elemental silicon (Si) [Fd-3m], ordered alloy with C substituting for 1 of 16 Si atoms, cell formula Si15C, SG F-43m, charge 0, tensile axis [111], other σij = 0 by r²SCAN (remark: the structure may change to another form before the highest stress) -> volume change (at 10.6% tensile strain) 7.6 %, volume change (at 11.2% tensile strain) 8.1 %, volume change (at 12.5% tensile strain) 9.0 %, volume change (at 15% tensile strain) 11.3 %, volume change (at 17.5% tensile strain) 13.6 %, volume change (at 18.8% tensile strain) 14.8 %